Calculated properties

## In2Ga2As3Sb (Pmm2), Zn_Ga (next to 4 As), site fraction 1/8
WC results
remark: doubtful: it includes the strain energy of another functional's geometry
substitutional energy: 0.38 eV

## ZrNi2Al5 (I4/mmm), Hf substituting for Zr, 1 in 5
PBEsol results
substitutional energy: 0.38 eV

## Ce2Ni2Sn (Immm), (010) surface, 5.8 Å film
PBEsol results
surface energy: 1.28 J/m²

## LaVO3 (Pnma), H substituting for O (5-fold site), 1 in 24
PBEsol results
remark: not the ground state
electronic density of states near the Fermi level (within about 0.4 eV): 0.474 states/eV per atom
spin polarization near EF: 79.68 %
net μ_spin per cell: 16.96 μB
highest spin moment of any atom: 1.613 μB

## tungsten molybdenum nitride (W2MoN3) (P-6m2), S_N (next to 6 W), site fraction 1/12
rVV10 results
electronic density of states near the Fermi level (within about 0.4 eV): 0.535 states/eV per atom

## ruthenium indium oxide (RuInO4) (P2/c)
PBEsol results
remark: not the ground state; doubtful
lowest optical-branch frequency at the BZ center (negative for an imaginary mode): 118.3 cm^-1

## W-Cr compound W7Cr6 (R-3m), (10-11) surface, 12.4 Å thick layer
HSE06 results
electronic density of states near the Fermi level (within about 0.2 eV): 0.659 states/eV per atom

## barium magnesium bismuth hydride (BaMgBiH) (P4/nmm), (100) surface, 9.4 Å thick layer
HSE06 results
ionization potential: 3.56 eV

## Al3Ga2N3As2 (C2)
LDA results
remark: doubtful: it includes the strain energy of another functional's geometry
ΔHf: -0.71 eV/atom

## Pb3SSe2 (P21/m), (010) surface, 8.5 Å thick layer
LDA (VWN) results
remark: doubtful: it includes the strain energy of another functional's geometry
surface energy: 0.45 J/m²

## Ba-Ag-Bi compound BaAgBi (P-6m2), As_Bi, As doping level: 25%
HISS results
electronic density of states near the Fermi level (within about 0.4 eV): 0.041 states/eV per atom

## Ag-Zn compound AgZn4 (C2/m)
SG4 results
electronic density of states near the Fermi level (within about 0.4 eV): 0.283 states/eV per atom

## Nb5Cr (Cmmm), (010) surface, 6.7 Å film
PBEsol results
electron work function: 4.63 eV

## potassium tantalum sulfide (KTaS5) (P21/c), neutral S_i, cell size N_atoms = 56
RS-DDH results
calculated largest gap near EF: 2.528 eV
calculated gap between the highest occupied and lowest unoccupied levels: 2.528 eV

## TaSi2 (tantalum disilicide) (P3212), Pd_Si, site fraction 1/18
PBEsol results
electronic density of states near the Fermi level (within about 0.4 eV): 0.308 states/eV per atom

## Ga4NAs2Sb (I-42m), (100) surface, 8.3 Å thick layer
r²SCAN results
remark: doubtful: the cells may differ in a second way, such as a distortion that only some of them made, so their differences needn't come from the stated change
surface energy: 1.17 J/m²

## BaSrGa4Te8 (C222)
MACE-MPA-0 (machine-learned potential) results
transverse sound velocity vt of the polycrystalline aggregate: 1.678 km/s
Debye temperature derived from elastic moduli: 168.3 K

## La2Fe3 (P-3m1), (10-10) surface, 3.5 Å film
PBEsol results
net magnetization: 1.02 μB/atom

## La2Pt2In (P4/mbm), (100) surface, 7.8 Å film
MS0 results
remark: doubtful
electronic density of states near the Fermi level (within about 0.2 eV): 0.632 states/eV per atom

## Mg-Cu-In compound Mg4CuIn (C2/c), (100) surface, 7.6 Å thick layer
WC results
remark: doubtful: it includes the strain energy of another functional's geometry
surface energy: 1.05 J/m²

## VMnFeGa (F-43m)
r²SCAN results
remark: doubtful
ΔHf: -0.21 eV/atom

## Ru-Rh compound Ru4Rh (P-3m1), Pt_Ru (site 1 of 4), Pt doping level: 4.17%
r²SCAN results
electronic density of states near the Fermi level (within about 0.4 eV): 0.926 states/eV per atom

## radium scandium tungsten oxide (Ra2ScWO6) (Fm-3m), neutral V_Ra, 40-atom supercell, elemental reference states
r²SCAN results
formation energy: 3.00 eV

## magnesium indium bromide (MgInBr3) (Pnma), (010) surface, 3.9 Å thick layer
SOGGA results
remark: doubtful: it includes the strain energy of another functional's geometry
surface energy: 0.13 J/m²

## lead tin sulfide (PbSnS2) (P21/c)
r2SCAN+rVV10 results
cell length a: 5.947 Å
length of lattice vector b: 11.50 Å
cell length c: 5.949 Å

## beryllium cadmium selenide (BeCdSe2) (Pna21), Sb_Se (site 1 of 2), site fraction 1/16
HSE06 results
calculated largest gap near EF: 1.358 eV
calculated gap between the highest occupied and lowest unoccupied levels: 0.744 eV
net μ_spin per cell: 1 μB
highest spin moment of any atom: 0.221 μB

## Ba-Sr-Ga-Al compound Ba4SrGaAl5 (P-6m2)
r²SCAN results
electronic density of states near the Fermi level (within about 0.4 eV): 0.621 states/eV per atom

## Li3NbO4 (I4/mmm), (100) surface, 8.2 Å film
r2SCAN+D3(BJ) results
CBM depth below vacuum: 3.10 eV

## Ga2AlAsTe3 (Cm), (010) surface, 8.2 Å film
HSE06 results
calculated minimum direct energy gap: 1.931 eV

## PtZn8 (I4/mmm)
PBEsol results
ΔHf: -0.14 eV/atom

## tantalum iridium boride (Ta2IrB2) (P4/mbm), neutral V_Ir, cell size N_atoms = 30
r²SCAN results
average outward breathing displacement of the defect's nearest neighbours: 0.049 Å
maximum atomic displacement in the host lattice: 0.137 Å

## Ga2Al2N3P (R3m), Hg_Al (3-fold site), site fraction 1/8
SevenNet-0 (machine-learned potential) results
substitutional energy: 3.53 eV